Simulation summary

crystal; symmetry; theory; result
TaFe2Pt8; C2/m; DFT (r2SCAN); "Ta 5d electron count per atom (filled states) 3.8; tantalum 5d band centre (filled states only, Fermi level at zero) -3.79 eV; Fe 3d electron count per atom (filled states) 6.4; iron 3d band centre (filled states only, Fermi level at zero) -3.87 eV; Pt 5d electron count per atom (filled states) 9.0; platinum 5d band centre (filled states only, Fermi level at zero) -3.66 eV"
Li2Ac3OsO9; P-3m1, #164; DFT (r2SCAN); "O 2p electron count per atom (filled states) 4.8; oxygen 2p band centre (filled states only, Fermi level at zero) -2.96 eV"
C6H8Li2O4; P-1, #2; r2SCAN+rVV10; "H 1s electron count per atom (filled states) 0.7; normalized first moment of the occupied H 1s projected density of states about the VBM -4.53 eV; C 2p electron count per atom (filled states) 2.6; normalized first moment of the occupied C 2p projected density of states about the VBM -4.20 eV; O 2p electron count per atom (filled states) 4.8; normalized first moment of the occupied O 2p projected density of states about the VBM -2.60 eV"
TiTa2Mo6; P-31m, #162; DFT (r2SCAN); "Ti 3d electron count per atom (filled states) 2.8; titanium 3d band centre (filled states only, Fermi level at zero) -1.55 eV; Ta 5d electron count per atom (filled states) 3.9; tantalum 5d band centre (filled states only, Fermi level at zero) -2.30 eV; Mo 4d electron count per atom (filled states) 5.2; molybdenum 4d band centre (filled states only, Fermi level at zero) -2.37 eV"
Na3Ga(HPO4)(PO4)(OH); C2/m; DFT (r2SCAN); "Ga 4s electron count per atom (filled states) 0.5; normalized first moment of the occupied Ga 4s projected density of states about the VBM -7.23 eV; Ga 4p electron count per atom (filled states) 0.8; normalized first moment of the occupied Ga 4p projected density of states about the VBM -5.16 eV; H 1s electron count per atom (filled states) 0.3; normalized first moment of the occupied H 1s projected density of states about the VBM -7.14 eV"
2-MnP4; -; DFT (r2SCAN); "Mn 3d electron count per atom (filled states) 6.2; normalized first moment of the occupied Mn 3d projected density of states about the VBM -1.82 eV; P 3p electron count per atom (filled states) 3.4; normalized first moment of the occupied P 3p projected density of states about the VBM -4.96 eV"
BaHoAgSe3; Cmcm, #63; r2SCAN+rVV10; "Ag 4d electron count per atom (filled states) 9.8; normalized first moment of the occupied Ag 4d projected density of states about the VBM -4.05 eV; Ba 5p electron count per atom (filled states) 6.0; normalized first moment of the occupied Ba 5p projected density of states about the VBM -12.92 eV; Ho 5d electron count per atom (filled states) 1.9; Se 4p electron count per atom (filled states) 5.0"
V5Mo5Si6; Amm2, #38; DFT (r2SCAN); "V 3d electron count per atom (filled states) 4.0; vanadium 3d band centre (filled states only, Fermi level at zero) -2.19 eV; Mo 4d electron count per atom (filled states) 5.4; molybdenum 4d band centre (filled states only, Fermi level at zero) -2.60 eV; Si 3p electron count per atom (filled states) 2.9; silicon 3p band centre (filled states only, Fermi level at zero) -4.06 eV"
Cr2P; Pnma, #62; DFT (r2SCAN); "Cr 3d electron count per atom (filled states) 5.2; chromium 3d band centre (filled states only, Fermi level at zero) -2.33 eV; P 3p electron count per atom (filled states) 3.8; phosphorus 3p band centre (filled states only, Fermi level at zero) -5.02 eV"
NaHI2O6; C2/c; DFT (r2SCAN); "H 1s electron count per atom (filled states) 0.4; normalized first moment of the occupied H 1s projected density of states about the VBM -7.22 eV; I 5p electron count per atom (filled states) 2.3; normalized first moment of the occupied I 5p projected density of states about the VBM -4.88 eV; O 2p electron count per atom (filled states) 4.9; normalized first moment of the occupied O 2p projected density of states about the VBM -2.22 eV"
FePtAu2; P4mm; DFT (r2SCAN); "Fe 3d electron count per atom (filled states) 6.5; iron 3d band centre (filled states only, Fermi level at zero) -3.41 eV; Pt 5d electron count per atom (filled states) 9.1; platinum 5d band centre (filled states only, Fermi level at zero) -3.35 eV; Au 5d electron count per atom (filled states) 9.7; gold 5d band centre (filled states only, Fermi level at zero) -4.57 eV"
Sc5ZrNi6; Cmmm, #65; DFT (r2SCAN); "Sc 3d electron count per atom (filled states) 1.9; scandium 3d band centre (filled states only, Fermi level at zero) -2.24 eV; Zr 4d electron count per atom (filled states) 3.3; zirconium 4d band centre (filled states only, Fermi level at zero) -2.62 eV; Ni 3d electron count per atom (filled states) 8.9; nickel 3d band centre (filled states only, Fermi level at zero) -2.15 eV"
Zn3Ni5Fe16O32; P1; r2SCAN+U; "O 2p electron count per atom (filled states) 5.2; normalized first moment of the occupied O 2p projected density of states about the VBM -3.55 eV"
NbV2Ga2; P4/mbm, #127; DFT (r2SCAN); "Nb 4d electron count per atom (filled states) 4.3; niobium 4d band centre (filled states only, Fermi level at zero) -1.78 eV; V 3d electron count per atom (filled states) 3.9; vanadium 3d band centre (filled states only, Fermi level at zero) -1.45 eV; Ga 4s electron count per atom (filled states) 1.1; gallium 4s band centre (filled states only, Fermi level at zero) -7.07 eV"
WNi6Pt5; Immm, #71; DFT (r2SCAN); "W 5d electron count per atom (filled states) 4.9; tungsten 5d band centre (filled states only, Fermi level at zero) -3.68 eV; Ni 3d electron count per atom (filled states) 8.8; nickel 3d band centre (filled states only, Fermi level at zero) -1.89 eV; Pt 5d electron count per atom (filled states) 9.0; platinum 5d band centre (filled states only, Fermi level at zero) -3.83 eV"
Sc7Ge2Te2; Imm2, #44; DFT (r2SCAN); "Te 5s electron count per atom (filled states) 1.7; tellurium 5s band centre (filled states only, Fermi level at zero) -12.70 eV; Te 5p electron count per atom (filled states) 4.6; tellurium 5p band centre (filled states only, Fermi level at zero) -4.44 eV"